First-principles data

TaAl3 (I4/mmm), D0₂₂-type, tensile strain along [111] with all other stress components relaxed by r2SCAN meta-GGA => lowest phonon frequency (over a small supercell's wavevectors without the translations, negative if imaginary, at 10% tensile strain) 2.17 THz, lowest phonon frequency (over a small supercell's wavevectors without the translations, negative if imaginary, at 12.5% tensile strain) 1.64 THz
the reaction Ir(CH2CHCHCH2)(Cp)* → Ir(Cp)* + CH2CHCHCH2* on Ir(111) precovered with 7.4 O per nm², 1.61 nm² cell by rev-vdW-DF2 (remark: this method missed its lab check on clean surfaces' barriers; DFT didn't follow the whole path; the clean surface's value is doubtful; it binds differently on the clean surface) => energy of the transition state less that on the clean surface, both relative to the gas 0.28 eV
model 4 of SiO2 on polar 4H-SiC surfaces, regular C-C bond with added 2 F (charge +1; spin moment 1 μB; 0.1 Å into the 4H-SiC from the interface at the Si face (0001) of 4H-SiC; nearest its centre are F at 1.3 Å, C at 1.4 Å and C at 1.7 Å) in a stack by PBEsol on HSE06 geometries (remark: atoms' shifts narrowly missed their lab check; one small model of the interface; the passivant doesn't stay bonded at the defect; a bond of the stack has broken; the named bond stays whole, and another breaks) => initial-state C 1s binding-energy shift caused by the defect (one atom 1.4 Å from the defect's centre) 1.49 eV, initial-state C 1s binding-energy shift caused by the defect (one atom 1.7 Å from the defect's centre) 1.09 eV, initial-state C 1s binding-energy shift caused by the defect (one atom 2.1 Å from the defect's centre) 1.12 eV, initial-state C 1s binding-energy shift caused by the defect (one atom 2.6 Å from the defect's centre) 0.81 eV, initial-state Si 2p binding-energy shift caused by the defect (one atom 2.8 Å from the defect's centre, the lower in value of 2 sorts there) 0.69 eV, initial-state Si 2p binding-energy shift caused by the defect (one atom 2.8 Å from the defect's centre, the higher in value of 2 sorts there) 0.84 eV
amorphous oxide with a metal composition of In:Ga:Zn = 5:1:3, O atom (bonded to 4 In at 2.11 to 2.28 Å), defect-free, melt-quenched sample 5 by HSE06 on r²SCAN geometries (remark: such values missed their lab check; a learned potential made the glass) => quadrupole coupling C_Q of ¹⁷O 2.05 MHz
ZrSi2 (Cmcm), Pt at an interstitial site by RPBE on r²SCAN geometries (remark: not checked against measurements) => solution energy (against bulk Pt) -0.48 eV
*(CH3)3CNH2 → *CH3C(CH2)(CH3)NH2 + *H on Mo(110) predosed with oxygen to 10.7 atoms nm⁻², supercell area of 1.12 nm² by r²SCAN+rVV10//rev-vdW-DF2 (remark: the same calculation in rev-vdW-DF2 missed its lab check on clean surfaces' barriers; the layer has a lower arrangement that the search missed; the layer rearranges into a higher form than its reference, and a lower one may exist; any barrier to entering the layer is left out) => energy of the transition state relative to the gas-phase reactant -0.53 eV
amorphous In-Ga-Zn oxide (In:Ga:Zn = 3:1:1), O atom (bonded to 2 In and 1 Ga at 1.86 to 2.08 Å), defect-free, quenched sample 7 by r2SCAN meta-GGA (remark: such values missed their lab check; a learned potential made the glass) => quadrupole coupling C_Q of ¹⁷O 6.24 MHz, field-gradient asymmetry η 0.54
monoclinic ZrO2 (P21/c), Sc dopant on a Zr site adjacent to a N dopant on an O site, minimum-energy configuration at every charge state by r2SCAN meta-GGA (remark: the spin is unsure; not checked against measurements) => relaxation volume (charge +2, Fermi level at the valence band top) 0.7 Å³, relaxation volume (charge +2, Fermi level at the conduction band bottom) 0.9 Å³, slope of the formation energy with tensile biaxial strain in the (001) plane (charge +2, Fermi level at the valence band top) 2 meV/%, slope of the formation energy with tensile strain under uniaxial stress along [100] (charge +2, Fermi level at the valence band top) -16 meV/%
gaseous WF2Cl3, name: trichlorodifluorotungsten by binary-encounter-Bethe (BEB) theory on G0W0 levels//ωB97X-D3(BJ) (remark: not checked against measurements) => total electron-impact ionization cross section at 70 eV 16.4 Å², total electron-impact ionization cross section at 100 eV 16.2 Å², total electron-impact ionization cross section at 200 eV 13.2 Å², total electron-impact ionization cross section at 500 eV 7.93 Å², total electron-impact ionization cross section at 1000 eV 4.86 Å²
gas-phase reaction between WOCl4 and H2S yielding the addition product W(OH)(SH)Cl4 by transition-state theory with Eckart tunneling on PBE0-D3(BJ)//ωB97X-D3(BJ) (remark: not checked against measurements; may be far slower at low pressure) => log10 of the rate constant in cm³ molecule⁻¹ s⁻¹ (100 °C, high-pressure limit) -26.4, log10 of the rate constant in cm³ molecule⁻¹ s⁻¹ (200 °C, high-pressure limit) -23.7, log10 of the rate constant in cm³ molecule⁻¹ s⁻¹ (300 °C, high-pressure limit) -21.9, log10 of the rate constant in cm³ molecule⁻¹ s⁻¹ (400 °C, high-pressure limit) -20.6
sphalerite-type ZnS(110) with one H2S for each top-layer Zn, one third of them dissociated into SH and H, C atom (in C2H6Al; bonded to 3 H and Al; one of 2 alike) of the adsorbed product of the step S-H* + AlMe3 → S-AlMe2* + CH4, surface coverage 0.82 nm⁻² by r²SCAN ΔSCF on r²SCAN+rVV10 geometries (remark: not checked against measurements; the surface is metastable, as it has a lower form; the product may have lower forms) => core-level C 1s binding-energy shift (relative to C bonded to 3 H and Al in gaseous AlMe3) -1.38 eV, initial-state part of the C 1s shift (relative to C bonded to 3 H and Al in gaseous AlMe3) -0.17 eV, final-state (screening) part of the C 1s shift (relative to C bonded to 3 H and Al in gaseous AlMe3) -1.21 eV
As on Ga's site near the interface of Al2O3 on As-terminated GaAs(001), 8.1 Å into the GaAs from interface 2, the lower As-terminated (001) face of GaAs against Al2O3, at a site bonded to 4 As by HSE06 hybrid DFT (remark: one site in one model; this method missed its lab check) => effective correlation energy U (charge +1) 0.34 eV
α-Al2O3, F dopant on an O site adjacent to a C dopant on an O site, charge -3, C1 symmetry, atom: the defect's F, with 2 Al as neighbours by r2SCAN meta-GGA => bond angle Al-F-Al 90 degrees
amorphous oxide with a metal composition of In:Ga:Zn = 3:2:1, O atom (bonded to 2 In and 1 Ga; 3.44 Å from the defect) at an O vacancy (charge +2; the missing O was bonded to 1 In, 1 Ga and 1 Zn; nearest metals Ga at 2.2 Å, In at 2.5 Å, Zn at 2.6 Å, In at 3.1 Å and Ga at 3.5 Å) by HSE06 on r²SCAN geometries (remark: such values missed their lab check; a learned potential made the glass) => quadrupole coupling C_Q of ¹⁷O 5.21 MHz
HfO2 on Si(001) with a nitrided SiO2 interfacial layer, Si dangling bond (backed by two Si and one O) with added F (charge 0; 0.2 Å into the amorphous SiO2 from the Si/SiO2 interface at the channel's lower face; nearest its centre are F at 0.8 Å, Si at 0.8 Å and O at 2.0 Å) in a stack by PBEsol on HSE06 geometries (remark: atoms' shifts narrowly missed their lab check; one small model of the interface) => initial-state O 1s binding-energy shift caused by the defect (one atom 4.4 Å from the defect's centre) -0.02 eV, initial-state O 1s binding-energy shift caused by the defect (one atom 4.6 Å from the defect's centre) -0.04 eV
the reaction Ru(cymene)(chd)* → Ru(cymene)* + chd* on Ru(10-15) precovered with 0.6 cymene per nm², 1.69 nm² cell, chd: 1,3-cyclohexadiene, cymene: p-cymene by harmonic transition-state theory on rev-vdW-DF2 (remark: this method missed its lab check on clean surfaces' barriers; an adsorbate's ring lies on the surface, and has nearly left its metal; it may split as it lands; the barrier may be far too high, as the path may not begin at the reactant's lowest pose; the layer rearranges into a higher form than its reference, and a lower one may exist; close to its periodic image, so may depend on the cell's size; the search may have missed a lower arrangement of the layer; may be too fast, as any rise to the separated fragments isn't counted) => log10 of the forward rate constant in s⁻¹ (200 °C) 2.9, log10 of the forward rate constant in s⁻¹ (300 °C) 4.8, log10 of the forward rate constant in s⁻¹ (400 °C) 6.1
zinc-blende GaAs, Si dopant on a Ga site adjacent to a Si dopant on an As site, minimum-energy configuration at every charge state by HSE06 hybrid DFT => relaxation volume (charge 0) -5.3 Å³, slope of the formation energy with tensile biaxial strain in the (001) plane (charge 0) 27 meV/%, slope of the formation energy with tensile strain under uniaxial stress along [110] (charge 0, minimum over orientations) 13 meV/%, slope of the formation energy with tensile strain under uniaxial stress along [110] (charge 0, maximum over orientations) 14 meV/%
GaN(10-10) with coadsorbed NH2 (one on each surface Ga) and H (one on each surface N), etch step *NH + HBr(g) → Br (held as an anion, near the surface but with no covalent bond to it) + *NH-H (HBr splitting its H-Br bond), cell area 0.99 nm² by RPBE//r²SCAN+rVV10 (remark: not checked against measurements; a barrierless path may exist; a higher saddle may lie on the way; a lower path may exist; the saddle covers only a later part of the step; the saddle may be that of another motion) => transition-state energy (relative to the separated reactants) 1.26 eV, overall barrier (largest rise from any state to a later one) 2.19 eV
amorphous ternary oxide containing indium and gallium in a mole ratio of 1 to 5, Ga atom (bonded to 4 O at 1.85 to 1.89 Å), defect-free, melt-quenched sample 4 by HSE06 on r²SCAN geometries (remark: such values missed their lab check; a learned potential made the glass; the sign means little, as η is near 1) => quadrupole coupling C_Q of ⁷¹Ga -12.5 MHz
beta-Ga2O3 (C2/m), Mg dopant on a Ga site adjacent to an In dopant on a Ga site, charge +1, spin 1, on the Ga site with 6 O at a mean 2.00 Å and the Ga site with 6 O at a mean 2.00 Å, about C1 symmetry, nucleus: In with 6 O at 2.07 to 2.20 Å, part of the defect, 3.66 Å from the atom with the most spin by HSE06 hybrid DFT (remark: the isotropic part lacks core polarization) => isotropic ¹¹⁵In hyperfine coupling a -3.58 MHz, axial ¹¹⁵In hyperfine coupling b (A∥ = a + 2b) 0.29 MHz
H interstitial defect in a-In-Ga-Sn-Zn-O (In:Ga:Sn:Zn = 2:1:1:2 at.), realization no. 6 of the 145-atom cell by r²SCAN + transition-state theory (remark: a learned potential made the glass; the activation energy is too high, to judge by measurements on In-Ga-Zn oxides) => log10 of the defect's diffusivity in cm²/s (charge +1, at 100 °C) -20.7, log10 of the defect's diffusivity in cm²/s (charge +1, at 200 °C) -16.5, log10 of the defect's diffusivity in cm²/s (charge +1, at 300 °C) -13.7, log10 of the defect's diffusivity in cm²/s (charge +1, at 400 °C) -11.7
gaseous RuMe, name: methylruthenium by binary-encounter-Bethe (BEB) theory on Hartree-Fock orbitals with an ωB97M-V threshold (remark: not checked against measurements) => electron-impact ionization rate coefficient (Maxwellian electrons, kT = 2 eV) 9e-16 m³/s, electron-impact ionization rate coefficient (Maxwellian electrons, kT = 3 eV) 4.8e-15 m³/s, electron-impact ionization rate coefficient (Maxwellian electrons, kT = 5 eV) 2.2e-14 m³/s
clean platinum (111) surface, ordered monolayer of the carboxylic acid C13H23F3O2 (R-COOH → RCOO* + ½ H2, R = 12,12,12-trifluorododecyl), coverage 5 molecules nm⁻², 1 per surface cell by rev-vdW-DF2 (remark: this kind of calculation missed its lab check; such changes were mostly too negative) => change in work function on coating -0.34 eV
gas-phase dissociative electron attachment e⁻ + Zr(NHMe)(NMe2)3 → Zr(NHMe)(NMe2)2 + NMe2⁻ by ωB97M-V//ωB97X-D3(BJ) (remark: not checked against measurements) => thermochemical threshold energy at 0 K 3.29 eV
2D PbSnSeTe sheet with the SnS prototype structure, Sn and Te on the upper face and Pb and Se on the lower face, paraelectric reference structure, lattice constants of the ferroelectric phase by r2SCAN meta-GGA (remark: not checked against measurements) => energy relative to the polar form 12.24 meV per 4-atom cell
(0001)-oriented wurtzite Al0.67Sc0.33N between shorted (110)-oriented molybdenum electrodes, 8 cation planes thick, ordered alloy with zigzag chains of the rarer cation, bcc Mo strained to fit the film, abrupt single-domain model, with 1/3 N removed for each outermost cation at its top interface by RPBE on r²SCAN+rVV10 geometries (remark: not checked against measurements) => difference between the polarities in the two interfaces' mean electron barrier (polarized up minus down) -0.10 eV, energy difference between the polarities (polarized up minus down) 0.44 J/m²
ferroelectric Pca2_1 Hf0.5Zr0.5O2(001) film sandwiched between Mo(110) electrodes under short-circuit conditions, 8 cation planes thick, ordered alloy, bcc Mo strained to fit the film, abrupt single-domain model, polarization counted from cubic fluorite, with 1/6 O removed for each outermost cation at its top interface by LDA on r²SCAN+rVV10 geometries (remark: not checked against measurements; such voltages were far off in lab checks, mostly with the wrong sign) => built-in voltage (top electron barrier minus bottom, at zero displacement field) 0.08 V
formation of [TeO(HO2)(OH)2]⁻ from aqueous [Te(HO2)(OH)3(H2O)] with release of H2O and H⁺, ligand, in any protonation state: peroxide by ωB97M-V/SMD//B3LYP-D4 with 12 explicit outer waters (remark: this method missed its lab check; the method's mean absolute error on like measurements is 1.6 log units) => pKa at 25 °C 6.4, standard Gibbs energy of reaction at 25 °C 36.8 kJ/mol
*SiClI2 → *SiClI + *I on Mo5Si3(110) (Si-terminated) by harmonic transition-state theory on optB88-vdW//rev-vdW-DF2 (remark: the same calculation in rev-vdW-DF2 missed its lab check on barriers; further bonds break past the saddle) => log10 of the forward rate constant in s⁻¹ (200 °C) 11.1, log10 of the forward rate constant in s⁻¹ (300 °C) 11.4, log10 of the forward rate constant in s⁻¹ (400 °C) 11.6, log10 of the backward rate constant in s⁻¹ (300 °C, per site at unit coverages) 2.3
reaction Rh(acac)(CO)2* → Rh(CH3C(O)CHC(CH2)O)(CO)2* + H* on Rh(211) precovered with 7.3 CO per nm², 1.78 nm² cell, acac: acetylacetonate by RPBE//rev-vdW-DF2 (remark: the barrier may be too high, as the path starts above the reactants' lowest state) => energy of the transition state relative to the gas-phase reactant 2.38 eV
aqueous oxidation of the Ge-Si bond of Ge(OH)2-Si on an edge of a ten-atom cage cut from silicon and capped with H, as on a (100) face, with Si elsewhere (a cluster model of SiGe) by H2O2, multistep oxidation in 1 M etchant with 3 extra explicit solvent waters by PBE0-D3(BJ)/SMD//B3LYP-D4 (remark: this method missed its lab check; in ωB97M-V/SMD it lies below a neighboring minimum, so is no barrier from that side) => Gibbs energy of the second transition state relative to the separated reactants (Ge-Si breaks and H transfer, 25 °C) 52.1 kJ/mol
layered perovskite Sr5Ti4O13 (Ruddlesden-Popper type) with Zr occupying 1 of the Ti sites in every 2 formula units, at zero stress, P1 phase, undistorted RP axes with a ≤ b by DFT (PBEsol) (remark: not checked against measurements) => lattice constant a 3.904 Å, lattice constant b 3.904 Å, lattice constant c 36.120 Å, volume per formula unit 275.25 Å³, mean bond angle at the anions that join octahedra 172.3 degrees